Calculated properties

compound	case	theory	remark	result
a 3-atom Mg cluster on Al(111)	lowest form found, unreacted with the surface	r²SCAN+rVV10	this method missed its lab check; a much lower form may have been missed; the program warned about an electronic state	E_b/n relative to isolated adatoms (positive = attractive) 0.25 eV; energy cost of splitting off one atom as an isolated adatom 0.48 eV; ΔE per atom relative to bulk metal 0.33 eV; per-atom atomisation energy of the adsorbed cluster into gas-phase atoms, leaving the clean slab 1.48 eV
Sn_2 cluster on an h-BN monolayer	lowest-energy structure found, unreacted with the surface	r²SCAN+rVV10	this method missed its lab check	E_b/n relative to isolated adatoms (positive = attractive) 0.92 eV; energy cost of splitting off one atom as an isolated adatom 1.84 eV; per-atom atomisation energy of the adsorbed cluster into gas-phase atoms, leaving the clean slab 1.47 eV
2-atom Cu cluster on Si(100)-(2×1):Cl with one Cl on each dimer atom	lowest-energy structure found, unreacted with the surface	HSE06+D3(BJ)//r²SCAN+rVV10	the same calculation in r2SCAN+rVV10 missed its lab check; an atom lies within the surface; includes the cost of raising sunken adatoms to the surface; rests on an intact structure that is metastable against reacting with the surface	E_b/n relative to isolated adatoms (positive = attractive) 0.31 eV; energy cost of splitting off one atom as an isolated adatom 0.61 eV
a 2-atom Bi cluster on Ir(111)	lowest form found, unreacted with the surface	r²SCAN+rVV10	this method missed its lab check	E_b/n relative to isolated adatoms (positive = attractive) -0.05 eV; energy cost of splitting off one atom as an isolated adatom -0.09 eV; per-atom atomisation energy of the adsorbed cluster into gas-phase atoms, leaving the clean slab 4.34 eV
a 2-atom Fe cluster on monolayer 1T-SnS2	lowest form found, including any reaction with the surface	HSE06+D3(BJ)//r²SCAN+rVV10	the same calculation in r2SCAN+rVV10 missed its lab check; an atom lies within the surface; it reacts with the surface, and a lower structure may well be missing; its magnetic state differs between methods	E_b/n relative to isolated adatoms (positive = attractive) 0.15 eV; per-atom atomisation energy of the adsorbed cluster into gas-phase atoms, leaving the clean slab 3.02 eV
a 2-atom Nb cluster on bare θ-TaN(0001), ending in Ta	lowest form found, unreacted with the surface	DFT-PBEsol	the same calculation in r2SCAN+rVV10 missed its lab check	E_b/n relative to isolated adatoms (positive = attractive) 0.58 eV; energy cost of splitting off one atom as an isolated adatom 1.15 eV; ΔE per atom relative to bulk metal 0.53 eV
Re6 cluster adsorbed on clean GaN(10-10)	lowest-energy structure found, unreacted with the surface	DFT-PBEsol	the same calculation in r2SCAN+rVV10 missed its lab check; a larger cell may hold a lower, longer shape; rests on an intact structure that is metastable against reacting with the surface; the flat form isn't level	E_b/n relative to isolated adatoms (positive = attractive) 2.25 eV; ΔE per atom relative to bulk metal 2.53 eV; per-atom atomisation energy of the adsorbed cluster into gas-phase atoms, leaving the clean slab 6.25 eV; reaction energy for dissociation into adsorbed fragments of 4 and 2 atoms 4.23 eV; reaction energy for dissociation into adsorbed fragments of 3 and 3 atoms 5.05 eV
Mg2 cluster adsorbed on clean MgO(100)	lowest-energy structure found, unreacted with the surface	DFT-PBEsol	the same calculation in r2SCAN+rVV10 missed its lab check	E_b/n relative to isolated adatoms (positive = attractive) 0.05 eV; energy cost of splitting off one atom as an isolated adatom 0.09 eV; ΔE per atom relative to bulk metal 1.20 eV; per-atom atomisation energy of the adsorbed cluster into gas-phase atoms, leaving the clean slab 0.51 eV
Zn_4/Gr	lowest-energy structure found, unreacted with the surface	r²SCAN+rVV10	this method missed its lab check	E_b/n relative to isolated adatoms (positive = attractive) 0.32 eV; energy cost of splitting off one atom as an isolated adatom 0.78 eV; ΔE per atom relative to bulk metal 1.22 eV; per-atom atomisation energy of the adsorbed cluster into gas-phase atoms, leaving the clean slab 0.47 eV; reaction energy for dissociation into adsorbed fragments of 2 and 2 atoms 1.09 eV
Sb5 cluster adsorbed on clean TiC(100)	lowest-energy structure found, unreacted with the surface	DFT-PBEsol	the same calculation in r2SCAN+rVV10 missed its lab check	E_b/n relative to isolated adatoms (positive = attractive) 0.53 eV; energy cost of splitting off one atom as an isolated adatom 0.37 eV; per-atom atomisation energy of the adsorbed cluster into gas-phase atoms, leaving the clean slab 3.56 eV; reaction energy for dissociation into adsorbed fragments of 3 and 2 atoms 0.11 eV
Zn5 cluster on Ta(110)	lowest-energy structure found, unreacted with the surface	r²SCAN+rVV10	this method missed its lab check	E_b/n relative to isolated adatoms (positive = attractive) 0.10 eV; energy cost of splitting off one atom as an isolated adatom 0.13 eV; ΔE per atom relative to bulk metal -0.38 eV; per-atom atomisation energy of the adsorbed cluster into gas-phase atoms, leaving the clean slab 2.07 eV; reaction energy for dissociation into adsorbed fragments of 3 and 2 atoms 0.20 eV
Mg_6/(2×2)-O/Ru(0001) (θ_O = 0.25 ML, O at hcp sites)	lowest-energy structure found, unreacted with the surface	r²SCAN+rVV10	this method missed its lab check; a larger cell may hold a lower, longer shape; rests on an intact structure that is metastable against reacting with the surface; the slab's magnetism may be an artefact	E_b/n relative to isolated adatoms (positive = attractive) -0.05 eV; energy cost of splitting off one atom as an isolated adatom 0.01 eV; ΔE per atom relative to bulk metal -0.65 eV; per-atom atomisation energy of the adsorbed cluster into gas-phase atoms, leaving the clean slab 2.47 eV; reaction energy for dissociation into adsorbed fragments of 4 and 2 atoms -0.33 eV; reaction energy for dissociation into adsorbed fragments of 3 and 3 atoms -0.22 eV